Relaxed structures from a DFT study of these cases:
- an O vacancy with 2 N in place of 2 O beside it near the interface of amorphous SiO2 on β-Ga2O3(-201)
- an O vacancy near the interface of amorphous SiO2 on β-Ga2O3(-201)

They can include metastable forms and reference structures, such as a clean host or a free molecule. Learned potentials proposed many of the starting structures, and made any amorphous part.

A periodic cell (Ga60N2O153Si33, charge +2), relaxed in HSE06:
248
Lattice="10.5862 0 0 0.3246 10.5813 0 0 0 27.0751" pbc="T T T"
Ga 8.033 0.61 0.369
Ga 4.125 6.856 0.352
Ga 10.311 2.897 0.636
Ga 1.792 4.776 0.687
O 9.818 1.121 0.837
O 3.541 5.181 0.87
O 5.854 7.195 0.929
O 8.084 9.417 0.904
O 8.987 6.496 1.002
O 1.467 3.043 1.13
O 2.088 0.322 1.228
Ga 6.413 8.859 1.314
O 10.781 8.878 1.264
O 6.986 1.65 1.419
O 3.068 8.019 1.416
O 4.15 2.398 1.494
O 6.329 4.493 1.47
O 5.172 10.127 1.539
O 9.121 3.851 1.589
O 0.874 5.991 1.69
Ga 4.592 4.108 2.214
Ga 0.202 0.101 2.264
Ga 5.356 1.233 2.325
Ga 7.481 3.252 2.286
Ga 6.621 6.12 2.33
Ga 9.068 8.506 2.287
Ga 2.513 2.123 2.419
Ga 1.498 7.567 2.425
Ga 3.555 9.631 2.421
Ga 9.729 5.477 2.498
O 7.242 8.034 2.98
O 0.824 1.546 3.317
O 1.736 9.336 3.336
O 9.573 10.088 3.259
O 3.019 3.698 3.423
O 8 5.352 3.442
O 5.116 5.702 3.397
O 10.071 7.309 3.4
O 3.514 0.767 3.471
O 5.824 2.895 3.454
O 6.393 0.138 3.652
O 8.557 2.316 3.679
O 0.157 4.418 3.742
O 4.563 8.572 3.695
O 2.339 6.567 3.805
Ga 8.072 0.63 4.14
Ga 10.265 2.715 4.172
Ga 1.872 4.845 4.222
Ga 4.07 6.9 4.242
Ga 6.228 9.073 4.236
Ga 5.656 3.102 5.245
Ga 1.602 9.445 5.218
Ga 3.477 0.962 5.304
Ga 7.833 5.246 5.272
Ga 9.992 7.334 5.261
O 5.149 1.446 5.904
O 7.333 3.585 5.883
O 9.508 5.678 5.905
O 1.066 7.808 5.87
O 3.266 9.875 5.866
O 7.962 0.72 6.026
O 6.649 6.441 6.018
O 8.807 8.536 5.993
O 0.141 0.057 6.05
O 2.353 2.156 6.145
O 10.166 2.832 6.066
O 4.519 4.258 6.12
O 1.728 4.933 6.098
O 3.895 7.052 6.1
O 6.078 9.191 6.07
Ga 8.409 2.467 7
Ga 9.469 10.06 7.016
Ga 6.175 0.349 7.069
Ga 0.769 1.584 7.093
Ga 2.961 3.704 7.118
Ga 10.573 4.575 7.093
Ga 5.111 5.835 7.062
Ga 2.13 6.701 7.063
Ga 7.274 7.95 7.059
Ga 4.28 8.832 7.109
O 9.55 1.248 8.082
O 6.911 1.844 8.14
O 3.31 5.435 8.099
O 0.596 6.11 8.134
O 5.496 7.587 8.073
O 2.725 8.24 8.114
O 7.676 9.685 8.065
O 4.929 10.385 8.124
O 1.165 3.34 8.168
O 9.014 3.965 8.179
O 6.173 4.792 8.306
O 8.322 6.888 8.282
O 10.445 9.024 8.318
O 1.764 0.553 8.381
O 4.032 2.679 8.482
Ga 5.773 3.083 8.782
Ga 10.014 7.321 8.824
Ga 7.863 5.221 8.857
Ga 1.569 9.447 8.862
Ga 3.463 0.982 8.972
Ga 9.188 1.493 9.883
Ga 3.104 5.528 9.923
Ga 5.292 7.71 9.911
Ga 7.445 9.791 9.899
Ga 0.974 3.409 10.02
O 4.82 5.979 10.372
O 7.003 8.1 10.436
O 9.053 10.432 10.519
O 0.228 1.87 10.648
O 2.656 3.879 10.624
O 6.354 3.309 10.683
O 7.76 5.378 10.733
O 2.063 6.795 10.74
O 9.891 7.378 10.693
O 4.176 8.894 10.694
O 1.321 9.517 10.714
O 5.946 0.266 10.818
O 3.13 1.16 10.799
O 10.435 4.62 10.944
N 7.674 2.729 11.183
Ga 5.784 5.053 11.616
Ga 8.044 7.067 11.64
Ga 10.208 9.247 11.565
Ga 0.56 6.229 11.695
Ga 2.701 8.341 11.784
Ga 1.462 0.659 11.868
Ga 8.864 4.201 11.894
Ga 4.652 10.382 11.939
Ga 3.503 2.745 12.025
Ga 6.548 1.461 12.1
O 8.698 8.655 12.474
O 6.416 6.426 12.629
O 10.412 0.14 12.719
O 4.836 1.6 12.709
O 4.374 4.34 12.718
O 2.958 9.992 12.695
O 0.804 7.864 12.82
O 1.917 2.273 12.925
O 1.525 5.119 12.976
O 8.982 5.883 12.996
O 3.724 7.196 12.965
O 5.727 9.341 13.192
O 9.649 2.996 13.273
O 7.562 0.645 13.495
Ga 3.216 5.582 13.548
Ga 9.296 1.224 13.589
Ga 7.5 9.389 13.604
Ga 0.815 3.544 13.663
Ga 5.43 7.582 13.741
Si 0.639 7.876 14.45
Si 8.467 6.495 14.55
O 7.387 7.776 14.535
O 1.701 6.808 15.045
O 9.813 7.346 14.986
O 0.983 9.373 14.959
O 0.763 4.142 15.38
O 4.769 7.228 15.392
O 9.376 0.513 15.54
N 7.985 5.257 15.488
O 3.183 5.063 15.673
O 7.653 2.485 15.773
Si 1.528 5.437 15.907
Si 0.599 10.414 16.103
O 5.622 3.98 16.205
Si 7.252 4.031 16.172
O 1.222 1.106 16.346
Si 8.131 1.135 16.497
O 3.238 2.75 16.579
Si 4.101 4.093 16.682
Si 4.799 8.011 16.754
O 3.903 9.389 16.828
O 6.944 0.136 16.884
O 6.34 8.366 17.166
O 0.924 5.854 17.32
Si 2.127 1.949 17.422
O 0.402 9.572 17.431
O 8.907 1.547 17.838
O 7.793 3.972 17.961
O 4.145 7.173 17.993
Si 6.734 9.648 18.041
O 4.095 4.623 18.211
O 3.001 0.988 18.348
Si 3.783 10.037 18.323
O 1.228 2.867 18.4
O 9.061 6.171 18.567
O 6.316 6.02 18.71
Si 10.698 6.191 18.674
O 5.348 10.037 18.839
Si 8.341 2.625 18.879
Si 4.692 5.974 18.902
Si 0.914 9.165 18.922
Si 7.738 5.375 18.987
O 2.513 9.333 19.088
O 7.963 9.404 19.063
O 0.551 7.629 19.187
O 6.973 2.141 19.558
O 0.566 5.072 19.722
O 9.588 2.997 19.786
Si 0.562 3.465 19.758
O 10.513 10.063 19.846
Si 8.973 9.745 20.297
O 4.25 6.109 20.431
O 7.745 4.792 20.472
O 8.073 0.441 21.076
Si 6.872 1.501 21.073
O 1.247 3.057 21.128
O 5.441 0.812 21.291
O 9.075 8.524 21.339
O 3.272 10.233 21.709
Si 7.211 4.32 21.956
Si 4.328 5.615 21.988
O 3.472 2.271 22.061
O 7.251 2.706 22.069
O 5.663 4.713 22.101
Si 4.065 0.79 22.15
Si 2.289 3.316 22.341
O 2.98 4.775 22.311
O 0.861 8.766 22.549
Si 9.807 8.641 22.792
Si 2.141 9.747 22.831
O 8.211 4.985 23.013
O 4.483 6.846 23.006
O 1.188 0.567 23.297
O 9.264 10.003 23.494
O 9.296 7.338 23.592
O 4.461 0.538 23.692
O 1.496 3.067 23.747
O 3.049 9.165 24.025
Si 8.251 6.194 24.101
O 6.725 6.616 24.307
Si 0.929 1.693 24.403
Si 5.226 7.188 24.431
O 5.534 8.781 24.612
Si 4.383 9.885 24.639
O 9.934 1.594 24.73
Si 9.002 0.242 24.886
O 8.762 5.684 25.528
O 4.289 6.722 25.635
O 7.692 0.728 25.658
O 1.666 1.387 25.823
O 9.942 9.702 25.901
O 4.081 10.438 26.13
O 10.795 7.218 26.273
O 1.809 9.339 26.346
Si 2.26 0.134 26.674
O 0.164 4.619 26.706
Si 9.792 6.001 26.716
Si 0.366 8.758 26.685

A periodic cell (Ga60N2O153Si33, charge +1, net moment 1 μB), relaxed in HSE06:
248
Lattice="10.5862 0 0 0.3246 10.5813 0 0 0 27.0751" pbc="T T T"
Ga 7.993 0.63 0.351
Ga 4.086 6.873 0.391
Ga 10.271 2.919 0.654
Ga 1.755 4.793 0.71
O 9.776 1.141 0.829
O 3.499 5.2 0.898
O 5.817 7.22 0.949
O 8.043 9.442 0.903
O 8.957 6.528 1.014
O 1.428 3.058 1.135
O 2.053 0.35 1.224
Ga 6.375 8.886 1.336
O 10.739 8.912 1.266
O 6.939 1.675 1.391
O 3.016 8.045 1.422
O 4.108 2.418 1.493
O 6.289 4.514 1.474
O 5.129 10.15 1.536
O 9.071 3.88 1.582
O 0.826 6.014 1.698
Ga 4.555 4.123 2.227
Ga 0.147 0.127 2.276
Ga 5.318 1.253 2.322
Ga 7.437 3.264 2.284
Ga 6.581 6.139 2.342
Ga 9.021 8.537 2.298
Ga 2.47 2.139 2.425
Ga 1.443 7.596 2.439
Ga 3.509 9.66 2.426
Ga 9.678 5.499 2.515
O 7.203 8.063 2.99
O 0.769 1.572 3.317
O 1.68 9.366 3.339
O 9.521 10.116 3.274
O 5.782 2.912 3.448
O 2.971 3.719 3.42
O 5.071 5.724 3.396
O 10.027 7.338 3.406
O 3.465 0.785 3.464
O 7.955 5.377 3.451
O 6.361 0.159 3.64
O 8.515 2.327 3.668
O 10.693 4.426 3.738
O 4.528 8.595 3.682
O 2.298 6.586 3.795
Ga 8.024 0.657 4.184
Ga 10.212 2.729 4.206
Ga 1.82 4.867 4.212
Ga 4.026 6.928 4.236
Ga 6.185 9.104 4.25
Ga 5.602 3.117 5.247
Ga 1.52 9.483 5.225
Ga 3.401 0.986 5.301
Ga 7.774 5.262 5.287
Ga 9.926 7.367 5.273
O 3.194 9.895 5.846
O 5.081 1.459 5.875
O 7.274 3.602 5.88
O 9.452 5.705 5.899
O 1.012 7.829 5.851
O 6.589 6.475 6.001
O 8.736 8.562 5.998
O 0.043 0.085 6.052
O 7.886 0.762 6.068
O 2.229 2.179 6.065
O 10.072 2.849 6.086
O 4.453 4.292 6.08
O 1.656 4.965 6.08
O 3.84 7.09 6.085
O 6.021 9.226 6.071
Ga 2.866 3.719 7.047
Ga 5.047 5.868 7.039
Ga 6.091 0.403 7.111
Ga 0.68 1.608 7.1
Ga 8.304 2.501 7.092
Ga 10.489 4.598 7.104
Ga 2.065 6.73 7.053
Ga 7.208 7.974 7.069
Ga 4.22 8.863 7.091
Ga 9.385 10.09 7.058
O 1.087 3.356 8.132
O 3.26 5.465 8.053
O 0.536 6.133 8.131
O 5.449 7.633 8.056
O 2.677 8.253 8.11
O 7.619 9.713 8.074
O 4.842 10.411 8.092
O 9.465 1.274 8.159
O 6.738 1.945 8.155
O 8.93 4.014 8.167
O 1.689 0.546 8.349
O 3.861 2.671 8.332
O 6.09 4.848 8.296
O 8.245 6.882 8.308
O 10.406 8.995 8.272
Ga 5.537 3.184 8.783
Ga 9.937 7.325 8.842
Ga 7.775 5.217 8.911
Ga 1.502 9.446 8.862
Ga 3.379 0.992 8.962
Ga 3.067 5.591 9.868
Ga 5.265 7.791 9.89
Ga 7.498 9.755 9.932
Ga 9.301 1.378 10.035
Ga 0.99 3.42 9.99
O 4.743 6.105 10.377
O 6.994 8.07 10.437
O 9.179 10.232 10.431
O 0.408 1.816 10.62
O 2.639 3.951 10.581
O 5.967 0.283 10.72
O 5.537 3.378 10.674
O 2.029 6.815 10.742
O 9.799 7.34 10.72
O 4.205 9.01 10.677
O 1.314 9.475 10.715
O 3.184 1.221 10.778
O 10.373 4.616 10.81
O 7.647 5.202 10.814
Ga 6.373 1.895 11.503
N 8.221 2.255 11.476
Ga 5.665 5.092 11.594
Ga 0.485 6.218 11.62
Ga 7.98 7.066 11.699
Ga 2.696 8.463 11.695
Ga 10.226 9.228 11.687
Ga 1.49 0.752 11.924
Ga 3.585 2.823 11.942
Ga 8.92 4.068 11.854
Ga 4.738 10.462 11.99
O 8.639 8.698 12.536
O 6.364 6.454 12.636
O 10.375 0.219 12.7
O 4.943 1.662 12.656
O 2.995 10.078 12.678
O 4.248 4.472 12.778
O 0.807 7.861 12.821
O 2.014 2.334 12.915
O 1.374 5.124 12.889
O 3.686 7.359 12.903
O 8.973 5.909 13.001
Ga 9.045 1.42 13.083
O 5.817 9.383 13.248
Ga 3.03 5.754 13.286
O 9.716 3.148 13.399
Ga 0.891 3.521 13.73
Ga 5.385 7.638 13.7
Ga 7.571 9.449 13.826
O 7.805 0.574 14.272
Si 8.603 6.561 14.506
Si 0.812 7.796 14.456
O 7.492 7.737 14.628
O 1.892 6.628 14.928
O 9.99 7.246 15.019
O 1.238 9.232 15.004
O 1.003 4.087 15.444
O 4.821 7.194 15.357
N 8.052 5.274 15.507
O 9.655 0.313 15.742
O 7.779 2.55 15.709
Si 1.69 5.396 16.031
Si 8.187 0.965 16.11
Si 0.827 10.301 16.15
O 1.52 0.97 16.337
Si 7.325 3.963 16.276
O 5.734 4.116 16.339
O 3.259 5.095 16.265
O 3.546 2.619 16.732
O 7.3 10.577 16.687
Si 4.894 7.887 16.771
O 3.996 9.254 16.915
Si 4.241 4.038 16.972
O 0.848 5.994 17.249
O 6.438 8.225 17.176
Si 2.341 1.814 17.447
O 0.802 9.403 17.476
O 8.741 1.443 17.654
Si 6.879 9.581 17.927
O 7.883 3.971 17.97
O 4.28 6.981 17.986
O 1.397 2.77 18.352
Si 3.94 9.912 18.409
O 3.103 0.846 18.466
O 4.387 4.428 18.542
Si 0.191 6.173 18.704
O 9.141 6.164 18.656
Si 8.376 2.484 18.758
O 5.535 9.962 18.818
O 6.463 6.031 18.892
O 8.143 9.367 18.93
Si 4.842 5.914 19.034
Si 1.135 9.056 19.005
Si 7.86 5.323 19.096
O 0.7 7.541 19.338
O 2.738 9.167 19.252
O 7.01 2.16 19.55
O 9.675 2.846 19.619
O 0.658 4.949 19.615
Si 0.638 3.342 19.664
O 10.668 10 19.829
Si 9.096 9.716 20.201
O 4.325 6.193 20.518
O 7.906 4.695 20.554
O 8.153 0.414 20.96
Si 6.931 1.456 21.031
O 1.284 2.978 21.076
O 5.501 0.761 21.294
O 9.129 8.521 21.289
O 3.313 10.198 21.74
Si 7.265 4.239 21.998
Si 4.374 5.58 22.025
O 3.513 2.22 22.067
O 7.288 2.624 22.091
O 5.72 4.678 22.094
Si 4.123 0.745 22.154
Si 2.315 3.262 22.294
O 3.021 4.717 22.271
O 0.875 8.746 22.57
Si 9.812 8.629 22.762
Si 2.164 9.721 22.845
O 8.217 4.913 23.095
O 4.479 6.778 23.083
O 1.208 0.54 23.304
O 9.279 7.318 23.548
O 9.249 9.983 23.472
O 4.516 0.491 23.698
O 1.496 3.046 23.695
O 3.063 9.141 24.047
Si 8.252 6.181 24.112
O 6.728 6.604 24.322
Si 0.924 1.688 24.378
Si 5.226 7.156 24.489
O 9.925 1.581 24.685
O 5.526 8.749 24.691
Si 4.39 9.869 24.664
Si 8.985 0.237 24.859
O 7.678 0.739 25.631
O 8.76 5.718 25.552
O 4.284 6.684 25.684
O 1.645 1.417 25.815
O 9.91 9.704 25.891
O 4.056 10.465 26.131
O 10.79 7.239 26.293
O 1.778 9.374 26.342
Si 2.235 0.166 26.673
O 10.727 4.64 26.719
Si 9.782 6.029 26.743
Si 0.342 8.785 26.692

A periodic cell (Ga60N2O153Si33), relaxed in HSE06:
248
Lattice="10.5862 0 0 0.3246 10.5813 0 0 0 27.0751" pbc="T T T"
Ga 8.013 0.616 0.374
Ga 4.108 6.867 0.383
Ga 10.292 2.904 0.653
Ga 1.778 4.782 0.7
O 9.8 1.126 0.831
O 3.526 5.185 0.866
O 5.844 7.206 0.932
O 8.064 9.423 0.901
O 8.973 6.517 1.01
O 1.453 3.045 1.118
O 2.066 0.337 1.226
Ga 6.396 8.87 1.343
O 10.76 8.897 1.261
O 6.955 1.665 1.396
O 3.037 8.037 1.408
O 4.132 2.399 1.481
O 6.314 4.494 1.458
O 5.149 10.136 1.525
O 9.088 3.872 1.563
O 0.845 6.012 1.668
Ga 4.581 4.106 2.216
Ga 0.176 0.107 2.278
Ga 5.337 1.237 2.33
Ga 7.461 3.253 2.289
Ga 6.609 6.119 2.325
Ga 9.047 8.515 2.294
Ga 2.495 2.124 2.416
Ga 1.471 7.577 2.437
Ga 3.538 9.64 2.43
Ga 9.704 5.485 2.51
O 7.231 8.036 2.98
O 0.802 1.558 3.303
O 1.712 9.347 3.329
O 9.548 10.096 3.261
O 5.805 2.895 3.446
O 2.998 3.706 3.394
O 7.979 5.349 3.436
O 5.096 5.706 3.369
O 10.058 7.317 3.394
O 3.498 0.768 3.457
O 6.395 0.126 3.619
O 8.552 2.302 3.643
O 0.149 4.402 3.702
O 4.568 8.563 3.662
O 2.338 6.556 3.768
Ga 8.052 0.638 4.176
Ga 10.244 2.713 4.195
Ga 1.855 4.844 4.212
Ga 4.062 6.9 4.238
Ga 6.219 9.078 4.252
Ga 1.557 9.46 5.225
Ga 3.44 0.958 5.303
Ga 5.63 3.095 5.254
Ga 7.805 5.245 5.281
Ga 9.956 7.35 5.268
O 7.315 3.575 5.847
O 1.052 7.798 5.819
O 3.24 9.859 5.822
O 5.126 1.425 5.853
O 9.494 5.676 5.861
O 0.076 0.069 6.017
O 7.919 0.742 6.046
O 6.614 6.444 5.994
O 8.759 8.547 5.968
O 2.276 2.158 6.058
O 10.119 2.835 6.06
O 4.475 4.274 6.056
O 1.698 4.936 6.067
O 3.877 7.057 6.075
O 6.051 9.196 6.064
Ga 2.103 6.7 7.038
Ga 9.418 10.074 7.042
Ga 6.126 0.386 7.118
Ga 0.717 1.588 7.088
Ga 8.334 2.485 7.072
Ga 2.916 3.688 7.066
Ga 10.533 4.573 7.088
Ga 5.082 5.825 7.057
Ga 7.236 7.953 7.067
Ga 4.256 8.83 7.091
O 3.294 5.439 8.047
O 5.48 7.594 8.05
O 9.516 1.26 8.102
O 6.785 1.918 8.137
O 1.137 3.336 8.121
O 8.971 3.997 8.127
O 0.572 6.113 8.092
O 2.704 8.226 8.079
O 7.654 9.694 8.059
O 4.875 10.384 8.074
O 10.447 8.968 8.225
O 1.738 0.51 8.308
O 3.936 2.636 8.333
O 6.124 4.773 8.291
O 8.288 6.85 8.254
Ga 9.974 7.301 8.813
Ga 1.538 9.421 8.845
Ga 5.606 3.116 8.897
Ga 7.807 5.193 8.882
Ga 3.415 0.965 8.954
Ga 3.106 5.57 9.87
Ga 5.302 7.762 9.9
Ga 7.534 9.757 9.935
Ga 9.321 1.421 9.972
Ga 1.035 3.41 9.994
O 4.79 6.063 10.353
O 7.035 8.056 10.395
O 9.225 10.26 10.378
O 0.456 1.788 10.562
O 2.693 3.925 10.563
O 4.209 8.985 10.631
O 6.007 0.286 10.724
O 9.856 7.318 10.663
O 1.353 9.433 10.679
O 3.212 1.19 10.762
O 5.587 3.299 10.769
O 10.437 4.623 10.794
O 7.682 5.22 10.753
O 2.076 6.791 10.75
N 8.288 2.348 11.334
Ga 5.698 5.037 11.586
Ga 0.514 6.223 11.625
Ga 10.268 9.224 11.625
Ga 8.011 7.023 11.664
Ga 2.732 8.434 11.702
Ga 6.513 1.749 11.753
Ga 8.957 4.119 11.842
Ga 1.531 0.753 11.904
Ga 3.654 2.8 11.934
Ga 4.739 10.438 11.959
O 8.693 8.652 12.425
O 6.378 6.414 12.591
O 10.436 0.203 12.659
O 4.919 1.608 12.693
O 3 10.055 12.66
O 4.278 4.448 12.783
O 0.798 7.86 12.808
Ga 9.126 1.446 12.896
O 2.041 2.341 12.887
O 1.413 5.137 12.908
O 3.733 7.342 12.914
O 8.966 5.883 12.955
O 5.777 9.333 13.15
Ga 3.078 5.741 13.264
O 9.766 3.135 13.351
O 7.561 0.694 13.475
Ga 7.559 9.484 13.576
Ga 0.918 3.524 13.725
Ga 5.479 7.598 13.732
Si 0.69 7.808 14.444
Si 8.487 6.478 14.527
O 7.443 7.788 14.488
O 1.811 6.716 14.966
O 9.881 7.239 14.985
O 1.012 9.293 14.984
O 0.997 4.109 15.439
O 4.793 7.24 15.371
N 7.963 5.251 15.474
O 9.317 0.262 15.745
O 7.715 2.468 15.842
Si 1.656 5.442 16.006
Si 0.577 10.339 16.123
Si 7.275 4.005 16.175
O 3.245 5.141 16.189
O 1.205 1.066 16.32
O 5.659 3.948 16.35
Si 8.147 1.075 16.526
O 3.329 2.668 16.704
Si 4.813 7.943 16.773
Si 4.159 4.028 16.919
O 3.878 9.291 16.908
O 6.866 0.185 16.955
O 6.338 8.351 17.203
O 0.836 5.983 17.275
Si 2.115 1.876 17.406
O 0.607 9.478 17.474
O 8.879 1.507 17.909
O 7.852 3.993 18.019
O 4.194 7.042 17.994
Si 6.715 9.652 18.06
O 2.887 0.872 18.386
O 1.224 2.821 18.382
Si 3.77 9.957 18.389
O 4.28 4.461 18.492
O 9.077 6.207 18.645
Si 10.71 6.207 18.691
O 6.379 6.064 18.829
Si 8.353 2.625 18.904
O 5.336 10.011 18.892
Si 7.782 5.37 19.047
Si 4.762 5.931 18.992
Si 0.984 9.112 18.99
O 7.962 9.405 19.077
O 2.582 9.216 19.244
O 0.576 7.597 19.317
O 6.974 2.195 19.614
Si 0.581 3.433 19.731
O 0.611 5.036 19.668
O 9.608 2.978 19.824
O 10.543 10.045 19.852
Si 8.994 9.753 20.281
O 7.794 4.786 20.539
O 4.287 6.181 20.503
O 8.105 0.456 21.071
Si 6.899 1.511 21.099
O 1.29 3.056 21.108
O 5.472 0.81 21.331
O 9.076 8.542 21.347
O 3.29 10.252 21.738
Si 7.23 4.312 21.998
Si 4.35 5.63 22.028
O 3.499 2.281 22.096
O 7.262 2.697 22.132
O 5.682 4.719 22.147
Si 4.09 0.799 22.173
Si 2.304 3.324 22.334
O 2.998 4.782 22.333
O 0.866 8.778 22.568
Si 9.807 8.656 22.793
Si 2.148 9.759 22.842
O 8.216 4.978 23.071
O 4.487 6.851 23.059
O 1.186 0.575 23.306
O 9.261 10.017 23.497
O 9.299 7.352 23.6
O 4.477 0.545 23.718
O 1.488 3.078 23.733
O 3.054 9.176 24.039
Si 8.258 6.21 24.126
O 6.735 6.643 24.336
Si 0.924 1.71 24.4
Si 5.232 7.2 24.474
O 9.928 1.607 24.727
O 5.533 8.793 24.658
Si 4.382 9.897 24.662
Si 8.994 0.256 24.889
O 8.764 5.708 25.553
O 7.683 0.745 25.656
O 4.289 6.728 25.666
O 1.661 1.412 25.819
O 9.923 9.71 25.901
O 4.065 10.46 26.142
O 10.792 7.236 26.277
O 1.788 9.367 26.335
Si 2.243 0.156 26.679
O 0.16 4.631 26.704
Si 9.798 6.017 26.74
Si 0.353 8.777 26.69
